## gas-phase protolysis Cu(hfac)(vtms) + N2H4 → Cu(NH2NH)(vtms) + Hhfac, Hhfac: hexafluoroacetylacetone (enol), hfac: hexafluoroacetylacetonate, vtms: vinyltrimethylsilane, SiC5H12
ωB97M-V//ωB97X-D3(BJ) results
remark: this method missed its lab check on transition metals' reaction enthalpies
ΔH of reaction at 298 K: 160.6 kJ/mol
reaction Gibbs free energy (T = 100 °C, p = 1 bar): 150.2 kJ/mol
reaction Gibbs free energy (T = 200 °C, p = 1 bar): 146.7 kJ/mol
reaction Gibbs free energy (T = 300 °C, p = 1 bar): 143.2 kJ/mol
reaction Gibbs free energy (T = 400 °C, p = 1 bar): 139.5 kJ/mol

## abstraction reaction Ta(CH₃O)₅ + Cl → Ta(CH₃O)₄(HCHO) + HCl in the gas phase
PW6B95-D3(BJ)//ωB97X-D3(BJ) results
remark: the same calculation in ωB97M-V missed its lab check on transition metals' reaction enthalpies
ΔH of reaction at 298 K: -44.3 kJ/mol

## gas-phase conversion of Ga(C₂H₅)I₂ to GaI₃ via protonolysis by HI with release of C₂H₆
r2SCAN-D4//ωB97X-D3(BJ) results
ΔH of reaction at 298 K: -123.2 kJ/mol

## abstraction reaction Zn(C₂H₅)₂ + Cl → Zn(CH₃CH)(C₂H₅) + HCl in the gas phase
r2SCAN-D4//ωB97X-D3(BJ) results
ΔH of reaction at 298 K: -51.7 kJ/mol

## gas-phase ligand-exchange reaction TaCl₅ + GeH₄ → TaHCl₄ + GeH₃Cl
ωB97M-V//ωB97X-D3(BJ) results
remark: not checked against measurements
ΔH of reaction at 298 K: 50.8 kJ/mol
reaction Gibbs free energy (T = 100 °C, p = 1 bar): 39.7 kJ/mol
reaction Gibbs free energy (T = 200 °C, p = 1 bar): 36.6 kJ/mol
reaction Gibbs free energy (T = 300 °C, p = 1 bar): 33.4 kJ/mol
reaction Gibbs free energy (T = 400 °C, p = 1 bar): 30.2 kJ/mol

## insertion ScBr₃(g) + SiF₂(g) → Sc(SiBrF₂)Br₂(g)
PBE0-D3(BJ)//ωB97X-D3(BJ) results
remark: the same calculation in ωB97M-V missed its lab check on transition metals' reaction enthalpies; a species has a lower isomer; the bond is only partly broken in the product
ΔH of reaction at 298 K: -90.7 kJ/mol

## the gas-phase protolysis In(NH2)2F + NH3 → In(NH2)3 + HF
r2SCAN-D4//ωB97X-D3(BJ) results
ΔH of reaction at 298 K: 69.3 kJ/mol

## gas-phase abstraction reaction Ru(C4H6)(PhEt) + O → Ru(cyclo[C(CH₂CH₂)CHCHCHCHCH])(CH₂CHCHCH₂) + OH, PhEt: ethylbenzene
ωB97M-V//ωB97X-D3(BJ) results
remark: this method missed its lab check on transition metals' reaction enthalpies
ΔH of reaction at 298 K: -7.7 kJ/mol
reaction Gibbs free energy (T = 100 °C, p = 1 bar): -18.2 kJ/mol
reaction Gibbs free energy (T = 200 °C, p = 1 bar): -21.6 kJ/mol
reaction Gibbs free energy (T = 300 °C, p = 1 bar): -25.2 kJ/mol
reaction Gibbs free energy (T = 400 °C, p = 1 bar): -29.0 kJ/mol

## gas-phase protolysis Ir(acac)(cod) + (CH3)2NNH2 → Ir(CH3N(CH3)NH)(cod) + Hacac, Hacac: acetylacetone (enol), acac: acetylacetonate, cod: 1,5-cyclooctadiene
ωB97M-V//ωB97X-D3(BJ) results
remark: this method missed its lab check on transition metals' reaction enthalpies
ΔH of reaction at 298 K: 101.0 kJ/mol
reaction Gibbs free energy (T = 100 °C, p = 1 bar): 96.3 kJ/mol
reaction Gibbs free energy (T = 200 °C, p = 1 bar): 95.0 kJ/mol
reaction Gibbs free energy (T = 300 °C, p = 1 bar): 93.7 kJ/mol
reaction Gibbs free energy (T = 400 °C, p = 1 bar): 92.3 kJ/mol

## the gas-phase protolysis WBr3F2 + HF → WBr2F3 + HBr
PBE0-D3(BJ)//ωB97X-D3(BJ) results
remark: the same calculation in ωB97M-V missed its lab check on transition metals' reaction enthalpies; strong spin-orbit coupling is left out
ΔH of reaction at 298 K: 5.1 kJ/mol

## gas-phase reaction Ru(dmbd)(CO)2 + Si(NH2)4 → RuH(NHSi(NH2)3)(dmbd)(CO)2, second reactant: a molecular model of an amino group; surface modeled: silicon nitride; dmbd: 2,3-dimethylbutadiene
PBE0-D3(BJ)//ωB97X-D3(BJ) results
remark: not checked against measurements; the new group bends back onto the metal, which a surface may not allow
ΔH of reaction at 298 K: -25.7 kJ/mol

## the gas-phase protolysis MoOCl4 + CH3C(O)OH → MoO(CH3C(O)O)Cl3 + HCl
CCSD(T)//ωB97X-D3(BJ) results
remark: the same calculation in ωB97M-V missed its lab check on transition metals' reaction enthalpies
ΔH of reaction at 298 K: -17.3 kJ/mol

## the gas-phase ligand exchange ZrF4 + TiCl4 → ZrClF3 + TiCl3F
r2SCAN-D4//ωB97X-D3(BJ) results
remark: not checked against measurements
ΔH of reaction at 298 K: -2.8 kJ/mol

## the gas-phase ligand exchange V(N(CH3)2)4 + AlCl3 → V(N(CH3)2)3Cl + Al(N(CH3)2)Cl2
ωB97M-V//ωB97X-D3(BJ) results
remark: not checked against measurements
ΔH of reaction at 298 K: -28.1 kJ/mol
reaction Gibbs free energy (T = 100 °C, p = 1 bar): -38.7 kJ/mol
reaction Gibbs free energy (T = 200 °C, p = 1 bar): -41.6 kJ/mol
reaction Gibbs free energy (T = 300 °C, p = 1 bar): -44.4 kJ/mol
reaction Gibbs free energy (T = 400 °C, p = 1 bar): -47.2 kJ/mol

## gas-phase ligand-exchange reaction WH(O)F₃ + AlH₃ → WH₂(O)F₂ + AlH₂F
ωB97M-V//ωB97X-D3(BJ) results
remark: not checked against measurements
ΔH of reaction at 298 K: -73.6 kJ/mol
reaction Gibbs free energy (T = 100 °C, p = 1 bar): -80.2 kJ/mol
reaction Gibbs free energy (T = 200 °C, p = 1 bar): -81.8 kJ/mol
reaction Gibbs free energy (T = 300 °C, p = 1 bar): -83.4 kJ/mol
reaction Gibbs free energy (T = 400 °C, p = 1 bar): -84.9 kJ/mol

## the gas-phase abstraction TaH3Cp2 + O → TaH2Cp2 + OH
PBE0-D3(BJ)//ωB97X-D3(BJ) results
remark: the same calculation in ωB97M-V missed its lab check on transition metals' reaction enthalpies; strong spin-orbit coupling is left out
ΔH of reaction at 298 K: -167.4 kJ/mol

## gas-phase proton-transfer ligand exchange between VOCl₃ and HN(CH₃)₂ forming VO(N(CH₃)₂)Cl₂ + HCl
ωB97M-V//ωB97X-D3(BJ) results
remark: this method missed its lab check on transition metals' reaction enthalpies
ΔH of reaction at 298 K: -23.2 kJ/mol
reaction Gibbs free energy (T = 100 °C, p = 1 bar): -16.3 kJ/mol
reaction Gibbs free energy (T = 200 °C, p = 1 bar): -14.3 kJ/mol
reaction Gibbs free energy (T = 300 °C, p = 1 bar): -12.4 kJ/mol
reaction Gibbs free energy (T = 400 °C, p = 1 bar): -10.7 kJ/mol

## gas-phase ligand-exchange reaction ScHCl₂ + SiH₄ → ScH₂Cl + SiH₃Cl
PW6B95-D3(BJ)//ωB97X-D3(BJ) results
remark: not checked against measurements
ΔH of reaction at 298 K: 143.2 kJ/mol

## gas-phase ligand exchange Ir(cod)Cp + Al(CH3)3 → Ir(CH3)(cod) + Al(CH3)2Cp, cod: 1,5-cyclooctadiene
PW6B95-D3(BJ)//ωB97X-D3(BJ) results
remark: not checked against measurements
ΔH of reaction at 298 K: 164.2 kJ/mol

## gas-phase ligand exchange Ir(acac)(cod) + Al(CH3)3 → Ir(CH3)(cod) + Al(acac)(CH3)2, acac: acetylacetonate, cod: 1,5-cyclooctadiene
ωB97M-V//ωB97X-D3(BJ) results
remark: not checked against measurements
ΔH of reaction at 298 K: -38.8 kJ/mol
reaction Gibbs free energy (T = 100 °C, p = 1 bar): -44.2 kJ/mol
reaction Gibbs free energy (T = 200 °C, p = 1 bar): -46.6 kJ/mol
reaction Gibbs free energy (T = 300 °C, p = 1 bar): -49.2 kJ/mol
reaction Gibbs free energy (T = 400 °C, p = 1 bar): -52.0 kJ/mol

## gas-phase protolysis MoO2(acac)2 + HCl → MoO2(acac)Cl + Hacac, Hacac: acetylacetone (enol), acac: acetylacetonate
PBE0-D3(BJ)//ωB97X-D3(BJ) results
remark: the same calculation in ωB97M-V missed its lab check on transition metals' reaction enthalpies
ΔH of reaction at 298 K: 1.7 kJ/mol

## gas-phase abstraction Ru(chd)(CO)3 + O → Ru(cyclo[CH2CHCHCHCHCH])(CO)3 + OH, chd: 1,3-cyclohexadiene
ωB97M-V//ωB97X-D3(BJ) results
remark: this method missed its lab check on transition metals' reaction enthalpies
ΔH of reaction at 298 K: -64.7 kJ/mol
reaction Gibbs free energy (T = 100 °C, p = 1 bar): -81.2 kJ/mol
reaction Gibbs free energy (T = 200 °C, p = 1 bar): -85.7 kJ/mol
reaction Gibbs free energy (T = 300 °C, p = 1 bar): -90.3 kJ/mol
reaction Gibbs free energy (T = 400 °C, p = 1 bar): -94.9 kJ/mol

## gas-phase ligand exchange via proton transfer HfF₄ + CH₃CH(CH₃)OH → Hf(CH₃CH(CH₃)O)F₃ + HF
ωB97M-V//ωB97X-D3(BJ) results
remark: this method missed its lab check on transition metals' reaction enthalpies
ΔH of reaction at 298 K: 27.0 kJ/mol
reaction Gibbs free energy (T = 100 °C, p = 1 bar): 30.2 kJ/mol
reaction Gibbs free energy (T = 200 °C, p = 1 bar): 32.0 kJ/mol
reaction Gibbs free energy (T = 300 °C, p = 1 bar): 33.8 kJ/mol
reaction Gibbs free energy (T = 400 °C, p = 1 bar): 35.8 kJ/mol

## oxidative addition IrH(PF₃)₃(g) + CH₃CH₂I(g) → IrH(C₂H₅)I(PF₃)₃(g)
ωB97M-V//ωB97X-D3(BJ) results
remark: this method missed its lab check on transition metals' reaction enthalpies
ΔH of reaction at 298 K: -139.7 kJ/mol
reaction Gibbs free energy (T = 100 °C, p = 1 bar): -61.7 kJ/mol
reaction Gibbs free energy (T = 200 °C, p = 1 bar): -40.3 kJ/mol
reaction Gibbs free energy (T = 300 °C, p = 1 bar): -18.8 kJ/mol
reaction Gibbs free energy (T = 400 °C, p = 1 bar): 2.5 kJ/mol

## the gas-phase oxidative addition Pt(CH2CHCH2)2 + SiHCl3 → PtH(CH2CHCH2)2(SiCl3)
ωB97M-V//ωB97X-D3(BJ) results
remark: this method missed its lab check on transition metals' reaction enthalpies
ΔH of reaction at 298 K: -47.4 kJ/mol
reaction Gibbs free energy (T = 100 °C, p = 1 bar): 15.6 kJ/mol
reaction Gibbs free energy (T = 200 °C, p = 1 bar): 33.3 kJ/mol
reaction Gibbs free energy (T = 300 °C, p = 1 bar): 50.9 kJ/mol
reaction Gibbs free energy (T = 400 °C, p = 1 bar): 68.4 kJ/mol

## V(N(CH₃)₂)4 + H → V(CH₃NCH₂)(N(CH₃)₂)3 + H₂ in the gas phase
ωB97M-V//ωB97X-D3(BJ) results
remark: this method missed its lab check on transition metals' reaction enthalpies; a ground state's spin is unsure
ΔH of reaction at 298 K: -109.1 kJ/mol
reaction Gibbs free energy (T = 100 °C, p = 1 bar): -125.6 kJ/mol
reaction Gibbs free energy (T = 200 °C, p = 1 bar): -129.7 kJ/mol
reaction Gibbs free energy (T = 300 °C, p = 1 bar): -133.8 kJ/mol
reaction Gibbs free energy (T = 400 °C, p = 1 bar): -137.8 kJ/mol

## gas-phase conversion of Nb(CH₃O)₅ to Nb(CH₃O)₄I via protonolysis by HI with release of CH₃OH
PW6B95-D3(BJ)//ωB97X-D3(BJ) results
remark: the same calculation in ωB97M-V missed its lab check on transition metals' reaction enthalpies
ΔH of reaction at 298 K: -36.8 kJ/mol

## the gas-phase oxidative addition Pt(CH2CHCH2)2 + GeH4 → PtH(CH2CHCH2)2(GeH3)
PW6B95-D3(BJ)//ωB97X-D3(BJ) results
remark: the same calculation in ωB97M-V missed its lab check on transition metals' reaction enthalpies
ΔH of reaction at 298 K: -3.3 kJ/mol

## gas-phase ligand exchange Mo(CH2CHCH2)Cp(CO)2 + AlI3 → MoCpI(CO)2 + Al(CH2CHCH2)I2
r2SCAN-D4//ωB97X-D3(BJ) results
remark: not checked against measurements
ΔH of reaction at 298 K: 123.7 kJ/mol

## gas-phase conversion of WCl₆ to W(CH₃S)Cl₅ via protonolysis by CH₃SH with release of HCl
ωB97M-V//ωB97X-D3(BJ) results
remark: this method missed its lab check on transition metals' reaction enthalpies
ΔH of reaction at 298 K: 1.9 kJ/mol
reaction Gibbs free energy (T = 100 °C, p = 1 bar): 1.3 kJ/mol
reaction Gibbs free energy (T = 200 °C, p = 1 bar): 1.2 kJ/mol
reaction Gibbs free energy (T = 300 °C, p = 1 bar): 1.0 kJ/mol
reaction Gibbs free energy (T = 400 °C, p = 1 bar): 0.7 kJ/mol

## gas-phase ligand-exchange reaction MoO₂F₂ + BCl₃ → MoO₂ClF + BCl₂F
PBE0-D3(BJ)//ωB97X-D3(BJ) results
remark: not checked against measurements
ΔH of reaction at 298 K: -60.0 kJ/mol

## the gas-phase abstraction SiH(N(CH3)2)3 + O → SiH(N(CH2)(CH3))(N(CH3)2)2 + OH
PBE0-D3(BJ)//ωB97X-D3(BJ) results
ΔH of reaction at 298 K: -56.7 kJ/mol